DFT results

NiAgCu4Al2(11-20) surface [R3m], 10.3 Å film
functional: SG4
remark: doubtful
density of states within about 0.2 eV of the Fermi energy: 0.406 states/eV per atom

La3Fe2N3P2(100) surface [I4/mmm], 7.5 Å film
functional: LDA
density of states within about 0.2 eV of the Fermi energy: 0.418 states/eV per atom

Ru(11-20) surface [R-3m], 5.4 Å film
functional: r²SCAN
density of states within about 0.2 eV of the Fermi energy: 1.136 states/eV per atom

Ti5Sn [Cmmm]
functional: r²SCAN
density of states within about 0.2 eV of the Fermi energy: 1.064 states/eV per atom

BaIr2GaSn(100) surface [P4/nmm], 6.6 Å film
functional: PBEsol
density of states within about 0.2 eV of the Fermi energy: 0.605 states/eV per atom

ZrB12 [Fm-3m], (001) surface, 7.4 Å film
functional: LDA
density of states within about 0.2 eV of the Fermi energy: 0.248 states/eV per atom

La2GaTe(001) surface [Cmcm], 13.1 Å film
functional: PBEsol
density of states within about 0.2 eV of the Fermi energy: 0.914 states/eV per atom

Sr2MgAu, (110) film, about 8 Å thick (on the ordered crystal's own axes), with Ag for the outermost Au
functional: v2-sregTM
remark: doubtful
density of states within about 0.2 eV of the Fermi energy: 0.910 states/eV per atom